Calculated properties

| crystal | system | functional | remark | net atomic charge on the attacked Si (Bader) [e] | Bader charge q(O) of the leaving atom [e] | net atomic charge of the molecule's Br from Bader analysis [e] | Bader charge of the transferred hydrogen [e] |
|---|---|---|---|---|---|---|---|
| 7 at.% F-doped silica glass (SiOF) modeled as Si36F8O68 | reaction Si-O + HBr → Si-Br + H-O of one molecule with one Si-O bond, at one 1.59 Å bond picked as typical, with the attacked Si bonded to 1 F and 3 O, and the leaving O to 2 Si at an angle of 153° to the bond, with the molecule beside it, before it reacts | r2SCAN+rVV10 | the glass is a bond-switching model | 3.28 | -1.64 | -0.17 | 0.19 |